r2SCAN+D3(BJ)-ATM gives Sb substituting for Te (site 3 of 4) in Hg3SeTe2 (P3m1) (1 in 16) a substitution energy of 0.94 eV.

r2SCAN predicts that Ba5Ca (Amm2) has a volume of 61.4 Å³/atom.

r2SCAN predicts that a (001) film of RuFeIr3 (approximately 10 Å thick, indexed in the ordered unit cell, with Pt on the outermost Ir sites) (remark: doubtful) has a density of states within about 0.2 eV of the Fermi level of 1.063 states/eV per atom, a spin polarisation near the Fermi level of 0.64 % and a largest spin moment on one atom of 3.038 μB.

SOGGA predicts that S substituting for O (site 2 of 2) in Ba2CaRuO6 (I4/m) (1 in 18) (remark: not the ground state) has a density of states within about 0.4 eV of the Fermi level of 0.474 states/eV per atom, a spin polarisation near the Fermi level of 38.42 %, a net spin moment of the cell of 4.509 μB and a largest spin moment on one atom of 1.257 μB.

PBEsol+DMFT predicts that the (110) face of Mn2FeGa (#225) (4.1 Å thin film) has a largest lasting moment of a d shell in the paramagnet of 3.255 μB and a largest instantaneous moment of a d shell of 3.475 μB.

r2SCAN gives V substituting for Nb in Rb2NbCl6 (Fm-3m) (1 in 4) (remark: doubtful: the run may have ended in a false, metastable or unconverged electronic or spin state) a density of states within about 0.4 eV of the Fermi level of 0.409 states/eV per atom, a spin polarisation near the Fermi level of 94.13 % and a largest spin moment on one atom of 1.923 μB.

HSE06 predicts that a neutral sulfur vacancy defect (VS) (site 5 of 5) in Cd2Zn5S5Te2 (#160) (42-atom simulation cell) has a mean outward shift of the defect site's first shell of neighbours of 0.070 Å and a largest shift of a host atom of 0.737 Å.

MS-PBEl predicts that the (110) face of gallium tantalate (#12) (3.6 Å thin film) (remark: doubtful: it includes the strain energy of another functional's geometry) has a surface energy of 0.56 J/m2.

MACE-MPA-0 (machine-learned potential) gives titanium incorporated on the tin sublattice (TiSn) (6-fold site) in tritin tetroxide (#14) (1 in every 12 substituted) (remark: doubtful: it includes the strain energy of another functional's geometry) a substitution energy of -3.93 eV.

r2SCAN+D3(BJ) predicts that chlorine incorporated on the sulfur sublattice (ClS) (site 2 of 6) in NbSn4S6Se4 (#156) (1 in every 24 substituted) has a density of states within about 0.4 eV of the Fermi level of 0.238 states/eV per atom.

PBEsol predicts that HfTiAl4 (F-43m) has a density of states within about 0.4 eV of the Fermi level of 0.435 states/eV per atom.

BEEF-vdW gives a neutral molybdenum vacancy defect (VMo) (next to 5 S and 1 Se) in NbMo3S7Se (#8) (24-atom simulation cell) (remark: doubtful: the cell, or its vacuum, may be too small for this result) a density of states within about 0.4 eV of the Fermi level of 0.443 states/eV per atom.

r2SCAN gives KNa2YCl6 (#146) a volume of 27.9 Å³/atom.

r2SCAN+rVV10 predicts that a neutral fluorine interstitial defect (F_i) in Cr3GaHfSe8 (#160) (26-atom cell, chemical potentials of the pure elements) has a defect formation energy of -1.19 eV.

HISS gives a (10-10) film of WTi2O6 (approximately 13 Å thick, indexed in the ordered unit cell, with Mo on the outermost Ti sites) a net moment of 0.22 μB/atom.

HSE12s predicts that a neutral hydrogen interstitial defect (H_i) in MoPd4 (#87) (30-atom simulation cell) has a density of states within about 0.4 eV of the Fermi level of 0.560 states/eV per atom.

PET-OMat-S (machine-learned potential) predicts that Ir4Ni (R-3m) has an energy of formation of 0.02 eV/atom.

rev-vdW-DF2 gives a sheet of V3S2 (#139) (1L) (remark: doubtful) a density of states within about 0.2 eV of the Fermi level of 0.584 states/eV per atom.

r2SCAN gives Cl substituting for Se (6-fold site) in SrCaMnSe3 (Cmcm) (1 in 18) (remark: not the ground state) a net spin moment of the cell of 29 μB and a largest spin moment on one atom of 4.270 μB.

EAM (force field) gives Ti2Mo6Al (#12) (remark: without LO-TO splitting) a top optical phonon of 319 cm-1.

PBEsol+DMFT predicts that Co2Ni3Cu (#123) has a largest lasting moment of a d shell in the paramagnet of 1.045 μB, a largest instantaneous moment of a d shell of 1.669 μB and a mass enhancement of the quasiparticles of 2.447.

r2SCAN gives the (010) face of MnCo2 (#63) (12.7 Å thin film) (remark: doubtful) a work function of 4.52 eV.

r2SCAN+rVV10 gives Pb4F7I (#63) a calculated widest gap near the Fermi level of 3.494 eV and a calculated gap between filled and empty levels of 3.494 eV.

r2SCAN+rVV10 gives a neutral palladium vacancy defect (VPd) in PdNi3B2 (#42) (36-atom simulation cell) a density of states within about 0.4 eV of the Fermi level of 0.579 states/eV per atom.

optB88-vdW gives the (110) face of LiNi2Si (#225) (3.9 Å thin film) a density of states within about 0.2 eV of the Fermi level of 0.362 states/eV per atom.

HSE06 predicts that MnCo3Al4 (#123) has a net moment of 0.43 μB/atom.

r2SCAN predicts that CrPd14Ga (P4/mmm) has a density of states within about 0.4 eV of the Fermi level of 1.181 states/eV per atom, a spin polarisation near the Fermi level of 21.71 % and a largest spin moment on one atom of 3.406 μB.

HISS predicts that the (100) face of YNiZn3 (#11) (12.1 Å thin film) (remark: doubtful: it includes the strain energy of another functional's geometry) has a surface energy of 1.02 J/m2.

r2SCAN gives Cs3KNa2As2 (#12) (remark: doubtful: the cell and its end members may not have kept one structure) an energy of mixing from Cs3Na3As2 and Cs3K3As2 in the R-3m structure of -11.55 meV/atom.

HSE06 predicts that nitrogen incorporated on the carbon sublattice (NC) in Sn2Si7C (#160) (1 in every 4 substituted) has a density of states within about 0.4 eV of the Fermi level of 0.096 states/eV per atom.

r2SCAN+D3(BJ) predicts that a neutral selenium vacancy defect (VSe) (site 3 of 8) in In6SSe8 (#8) (45-atom cell, chemical potentials of the pure elements) (remark: doubtful: the cells may differ in a second way, such as a distortion that only some of them made, so their differences needn't come from the stated change) has a defect formation energy of 1.63 eV.

PBEsol+SOC predicts that N substituting for O in a sheet of TeO3 (1 in 24) has a net spin moment of the cell of 1 μB, a largest spin moment on one atom of 0.613 μB and a largest orbital moment on one atom, in size of 0.004 μB.